{"formula": "Al0.83Sc0.17N (wurtzite), Lu content 16.7% of cation sites", "case": "stress-free, one quasi-random Al32Sc8Lu8N48 cell", "xc": "DFT (r2SCAN)", "remark": "the same calculation in HSE06 missed its lab check", "theoretical electronic band gap (counting any defect levels) [eV]": 3.78}
{"formula": "(311) twin boundary in C11b MoSi2", "xc": "PBEsol + Landauer transport", "remark": "the same calculation in r2SCAN missed its lab check on pure metals' clean boundaries; sensitive to the cell, as the crystal has few channels", "RA [fΩ m²]": 12.4, "mean electron reflectance [%]": 60.7, "G/A (Landauer) [×10¹⁵ S/m²]": 0.04913}
{"formula": "α-quartz SiO2", "sg": "P3221, #154", "case": "As atom occupying a Si lattice site paired with a Si vacancy (As_Si–V_Si), charge 0, spin 1/2, about C1 symmetry, nucleus: O with 1 O at 1.33 Å, part of the defect and with the most spin", "xc": "hybrid DFT (HSE06)", "smallest-magnitude principal value of the ¹⁷O hyperfine tensor [MHz]": 76.0, "oxygen-17 hyperfine interaction tensor eigenvalue with the middle absolute value [MHz]": 77.5, "principal component of A(¹⁷O) with the largest absolute value [MHz]": -289, "core contribution to the ¹⁷O Fermi contact term [MHz]": 101}
{"formula": "isolated neutral Fe–Hg atom pair", "case": "lowest electronic state found, spin-unrestricted", "xc": "scalar-relativistic MP2", "remark": "unlike r2SCAN's", "twice the total spin projection (2S_z) at 1 Å": 2}
{"formula": "amorphous Al2O3 on bixbyite In2O3(001)", "case": "O atom (bonded to 3 Al at 1.78 to 2.06 Å; 2.2 Å from the defect's centre; 5.4 Å into the amorphous Al2O3 from the interface) at interstitial H (charge +1; 4.2 Å into the amorphous Al2O3 from the interface) in a stack", "xc": "HSE06 ΔSCF", "remark": "atoms' shifts narrowly missed their lab check; one small model of the interface; includes a wider rearrangement of the stack; includes this model's interface dipole", "core-level O 1s binding-energy shift (relative to the mean line inside the bixbyite In2O3 without the defect) [eV]": 1.44}
{"formula": "ZnO", "case": "Co atom occupying a Zn lattice site (Co_Zn)", "xc": "DD-RSH-CAM", "remark": "this method missed its lab check on levels", "emission bandwidth at room temperature for hole capture by a center of charge 0 [eV]": 0.70}
{"formula": "Mo_4/Gr", "case": "lowest form found, unreacted with the surface", "xc": "r2SCAN+rVV10", "remark": "this method missed its lab check", "−E_form per atom of the adsorbed cluster, relative to isolated adatoms (positive = stable) [eV]": 2.20, "energy per atom relative to the bulk metal [eV]": 3.50, "energy released per atom on forming the adsorbed cluster from free gas-phase atoms (positive if exothermic) [eV]": 2.49, "fragmentation energy, N → 2 + 2 atoms, both fragments adsorbed [eV]": 3.68}
{"formula": "one Sb atom on free-standing monolayer 1T-ZrS2 with two S vacancies, one in each face and as close as they can be", "case": "where it lands", "xc": "r2SCAN+rVV10", "q_Bader(Sb) [e]": -0.99, "closest Sb–Zr distance [Å]": 2.84}
{"formula": "the aqueous cleavage of the Si-O bond of Si(OH)F2-OSi(OH)3 (a cluster model of SiO2) by OH⁻", "case": "3 further explicit waters, etchant at 1 mol/L, associative path", "xc": "LC-ωPBE-D3(BJ)/SMD//B3LYP-D4", "remark": "this method missed its lab check; the change with temperature is unreliable", "log10 of the Eyring rate constant per bond (s⁻¹) at 80 °C and 1 M etchant": 4.2}
{"formula": "amorphous phase of In-Ga-Zn-O with 4:1:1 cation stoichiometry", "case": "O atom (neighbours Ga at 1.84 Å (which has 5 O), In at 2.06 Å (6 O), In at 2.17 Å (6 O)), defect-free, quenched sample 2", "xc": "HSE06 ΔSCF on r2SCAN geometries", "remark": "not checked against measurements; a learned potential made the glass", "ΔBE(O 1s) relative to the O mean in the defect-free film [eV]": -0.26}
{"formula": "tetragonal LaCuAl3", "sg": "I4mm, #107", "case": "r2SCAN structure", "xc": "r2SCAN + spin-orbit coupling", "Sharvin conductance per unit area through the (001) plane [×10¹⁵ S/m²]": 0.329, "Sharvin conductance per unit area through the (100) plane [×10¹⁵ S/m²]": 0.398, "Sharvin conductance per unit area through the (110) plane [×10¹⁵ S/m²]": 0.368, "Sharvin conductance per unit area through the (101) plane [×10¹⁵ S/m²]": 0.397, "Sharvin conductance per unit area through the (111) plane [×10¹⁵ S/m²]": 0.371}
{"formula": "inward diffusion of O at the Si-terminated IrSi(011) surface", "case": "axes b < a < c, 1.3 O atoms/nm², from its most stable site up to 2.15 Å deep to that 2.15 to 4.3 Å deep", "xc": "BEEF-vdW + harmonic transition-state theory on rescaled rev-vdW-DF2 geometries and vibrations", "remark": "not checked against measurements", "log10 of the rate coefficient in 1/s at 200 °C": 4.5, "log10 of the rate coefficient in 1/s at 300 °C": 6.0, "log10 of the rate coefficient in 1/s at 400 °C": 7.1}
{"formula": "CCHOH* → CCHO* + H* on Ru(0001)", "xc": "optB88-vdW//rev-vdW-DF2", "remark": "the same calculation in rev-vdW-DF2 missed its lab check", "E_TS − E_IS, with the adsorbed reactant as initial state [eV]": 0.74}
{"formula": "monolayer WS2", "case": "etch step Cl2(g) → Cl (held as an anion, near the surface but with no covalent bond to it) + Cl (on 1 S) (Cl2 breaking its Cl-Cl bond), 1.39 nm² cell", "xc": "HSE06-D3(BJ)//r2SCAN+rVV10", "remark": "not checked against measurements", "energy of adsorption before the reaction step (negative if bound) [eV]": -0.31, "energy of the product relative to the separated reactants [eV]": 1.18}
{"formula": "amorphous phase of In-Ga-Zn-O with 5:1:3 cation stoichiometry", "case": "O atom (bonded to 2 In and 1 Ga; 3.45 Å from the defect) at interstitial H (charge +1; as a hydroxyl; nearest metals Zn at 2.4 Å, In at 2.5 Å, In at 2.8 Å, In at 3.0 Å and In at 3.1 Å)", "xc": "DFT (r2SCAN)", "remark": "such values missed their lab check; a learned potential made the glass", "C_Q(¹⁷O) [MHz]": 5.72, "EFG asymmetry parameter η": 0.28}
{"formula": "orthorhombic HfO2", "sg": "Pca21, #29", "case": "Fe hopping between interstitial positions, path: the lowest for long-range travel along one line, charge 0", "xc": "hybrid DFT (HSE06)", "remark": "the supercell may bias an open shell's anisotropy; not checked against measurements", "strain derivative of the migration barrier for biaxial strain in the (001) plane (tensile positive) [meV/%]": -77, "slope of the hopping barrier versus tensile strain for uniaxial loading along [100] [meV/%]": -59}
{"formula": "hydrogen ad-atom on a single freestanding sheet of 2H-phase MoS2", "xc": "hybrid DFT (HSE06)", "remark": "not checked against measurements", "binding energy of the free neutral atom to the sheet (positive if bound) [eV]": 0.67}
{"formula": "bare TiN(100)", "case": "reaction [C2H5O]* + MoOCl4 → Cl* + [C2H5O]MoOCl3 at a full inhibitor layer of ethanol (bound by EtOH → C2H5O* + ½ H2; 6.7 per nm²), 1.78 nm² cell, gas at 10 Pa", "xc": "transition-state theory on optB88-vdW//r2SCAN+rVV10", "remark": "not checked against measurements; each molecule is taken to wait as the bound ion; from a constrained structure, not a true saddle; the adsorbed precursor is ionized, so this holds only at about one per cell; with estimated vibrations", "Arrhenius activation energy for reaction from the adsorbed state (400 °C) [eV]": 2.22, "log10 of the forward rate constant from the adsorbed state (s⁻¹) at 400 °C": -5.8}
{"formula": "wurtzite BeO", "sg": "P63mc", "case": "As on O's site, with the pure elements as reservoirs", "xc": "rev-vdW-DF2 with HSE06 band edges", "remark": "not converged with the cell's size; not checked against measurements", "formation energy with the Fermi level at midgap [eV]": 12.68, "stable charge state q at midgap E_F [e]": -1}
{"formula": "cubic In2O3", "case": "F atom occupying an O lattice site paired with an O vacancy (F_O–V_O), charge +1, atom: In with 4 O at 2.12 to 2.28 Å and 1 F at 2.52 Å, 1.9 Å from the defect", "xc": "PBEsol ΔSCF on r2SCAN geometries", "remark": "such values missed their lab check, which had only other elements; less sure, as charge may have moved towards the hole", "indium 3d core-electron binding energy minus its value at the same site in the defect-free lattice [eV]": 0.29, "In 3d BE shift referenced to the mean over In sites in the pristine host [eV]": 0.30}
{"formula": "amorphous Ga-Zn oxide (Ga:Zn = 1:5)", "case": "Zn atom (bonded to 4 O; 3.81 Å from the defect) at interstitial H (charge -1; as a hydroxyl; nearest metals Zn at 2.4 Å, Zn at 2.4 Å, Zn at 2.6 Å, Zn at 2.6 Å and Zn at 2.7 Å)", "xc": "HSE06 on r2SCAN geometries", "remark": "such values missed their lab check; a learned potential made the glass; metals trap two of the electrons, and in HSE06 such forms are almost never as stable as charge +1; includes a lasting rearrangement of the glass", "zinc-67 quadrupolar coupling C_Q [MHz]": 39.0}
{"formula": "the gas-phase dissociative electron attachment e⁻ + Mo(NtBu)Me → Mo(NtBu) + CH3⁻", "xc": "r2SCAN-D4//ωB97X-D3(BJ)", "remark": "not checked against measurements; a ground state's spin is unsure", "thermodynamic threshold energy at 0 K [eV]": 3.26}
{"formula": "Sc,Ta-codoped polar orthorhombic ZrO2 (Pca2₁) with 12.5% Sc and 12.5% Ta on the cation sites", "case": "stress-free, one quasi-random Zr24Sc4Ta4O64 cell", "xc": "r2SCAN+rVV10", "direction-averaged clamped-strain static permittivity": 25.3, "static k value along the long a-axis at fixed strain": 21.9, "strain-clamped static dielectric constant ε_bb": 27.3, "ε_cc(0) at fixed strain, c being the polar axis": 26.9}
{"formula": "zinc-blende Ge0.5Si0.5", "case": "S atom occupying a Ge lattice site (S_Ge)", "xc": "r2SCAN with HSE06 band edges", "remark": "such peaks were too low in GaN", "free-to-bound emission peak (radiative hole capture, initial q = 0) [eV]": 0.66}
{"formula": "Hf-substituted anatase TiO2 (4 Hf on Ti sites per 8 formula units)", "case": "one quasi-random cell, stress-free, space group P21, the ideal anatase cell's axes a ≤ b, single domain at 0 K and fixed strain", "xc": "r2SCAN+rVV10 with PBEsol's Born charges and ε∞", "remark": "this method missed its lab check; the cell is polar, so this may be a frozen ferroelectric's response", "⟨ε_s⟩": 45.7, "static dielectric constant ε_0 in the a direction": 58.0, "static dielectric constant along b": 58.0, "static dielectric tensor component ε_cc": 21.0}
{"formula": "TiSi2(001) (Strukturbericht C54, clean surface)", "case": "surface Ti atom (bonded to H and 8 Si; level with the adsorbate-free surface's top heavy atom) beside reacted GeH4 (split into GeH3 (on Si and Ti) and H (on Si and Ti)), coverage 0.64 per nm²", "xc": "PBEsol ΔSCF on r2SCAN+rVV10 geometries", "remark": "its lab check passed, but had no case like this; the thin slab distorts; the surface is metastable, as it has a lower form; other products may be lower", "XPS chemical shift of Ti 2p3/2 from the substrate component [eV]": 0.49}
{"formula": "gas-phase reaction AsI3 + H2O → AsI2(OH) + HI", "xc": "CCSD(T)//PBE0-D3(BJ)", "remark": "not checked against measurements", "ΔH_298K for the reaction [kJ/mol]": 52.2}
{"formula": "isolated Ga atom dissolved in a-SiOC (9% C, no H)", "case": "mean over cells' lowest sites", "xc": "PBEsol on r2SCAN geometries", "remark": "not checked against measurements; the glass is a bond-switching model; inside a band", "transition level ε(3+/+) measured from the VBM [eV]": -0.03}
{"formula": "SiO2/4H-SiC(1-100)", "case": "Si atom (bonded to 1 F at 1.59 Å and 3 C at 1.84 to 1.89 Å; bonded to the added F; 0.4 Å into the 4H-SiC from the interface) at a Si dangling bond (backed by three C) with added F (charge 0; 0.3 Å into the amorphous SiO2 from the interface) in a stack", "xc": "PBEsol ΔSCF on HSE06 geometries", "remark": "atoms' shifts narrowly missed their lab check; one small model of the interface; the frozen core made Si's shifts 12% too large in test molecules", "Si 2p CLS vs. the same atom with the defect absent [eV]": 0.86, "initial-state component of the Si 2p CLS vs. the same atom in the defect-free cell [eV]": 0.70, "final-state (screening) contribution to the Si 2p binding energy shift relative to the same atom in the defect-free structure [eV]": 0.16}
{"formula": "a-InGaZnO4 cooled at a rate of 270 × 10¹² K/s", "case": "24 Ga atoms, defect-free, quenched sample 2", "xc": "DFT (r2SCAN)", "remark": "not checked against measurements; a learned potential made the glass", "average initial-state Ga 1s binding energy shift of the 21 atoms coordinated by 4 O, relative to the average over all Ga atoms [eV]": 0.00, "average initial-state Ga 1s binding energy shift of the 3 atoms coordinated by 5 O, relative to the average over all Ga atoms [eV]": 0.02}
{"formula": "Mg", "sg": "P63/mmc", "case": "slip by 1/3[1-100] on (0001)", "xc": "LDA on r2SCAN geometries", "remark": "not checked against measurements", "γ_usf with in-plane atomic positions held fixed and relaxation along the plane normal [mJ/m²]": 98.0, "generalised stacking fault energy at complete slip, with relaxation restricted to the normal direction [mJ/m²]": 37.8}
{"formula": "oxygen dangling bond (two hafnium neighbors) with added hydrogen close to the interface of amorphous HfO2 on single-layer WSe2", "case": "1.4 Å into the amorphous HfO2 from interface 2", "xc": "HISS", "remark": "one site in one model; a lower structure may be missing; not checked against measurements", "passivation reaction energy (negative if exothermic) exchanging atoms with H2 molecules (Fermi level at mid-gap of monolayer WSe2) [eV]": -0.66}